First-principles data

HSE06 predicts that V_O–H complex near the a-HfO$_2$/a-InGaZn$_4$O$_7$ interface (0.6 Å from interface 1 on the amorphous InGaZn$_4$O$_7$ side) (remark: one site in one model; the defect moves or rebonds away from this site; a lower state of another sort isn't counted; a lower structure may be missing; the passivant doesn't stay bonded at the defect; a nearby site is lower; includes a wider rearrangement of the stack; its depth differs with its charge; not checked against measurements) has a binding energy (positive if bound) relative to interstitial H 5.8 Å into the amorphous InGaZn4O7 (Fermi level at the VBM of amorphous InGaZn4O7) of 1.18 eV and a binding energy (positive if bound) relative to interstitial H 5.8 Å into the amorphous InGaZn4O7 (Fermi level at the CBM of amorphous InGaZn4O7) of 1.18 eV.